Calculated properties

Within r2SCAN, a (110)-oriented surface of ScMg5Ca4 (space group P4/mmm, tetragonal) (t_film = 10.7 Å) is found to have a mean distance to the closest neighbouring atom of 3.242 Å, a slab thickness between the outermost nuclei of 8.538 Å and a smallest interatomic separation of 2.966 Å.